Simulation summary

An ordered monolayer of the carboxylic acid C7H6O2 (R-COOH → RCOO* + ½ H2, R = phenyl) on pristine (111) facet of Rh (areal density 4.02 nm⁻², 2-molecule supercell) was studied in rev-vdW-DF2, where its average number of molecule–surface bonds equals 2 per molecule and its mean bonding distance between oxygen in the molecule and rhodium in the surface equals 2.08 Å.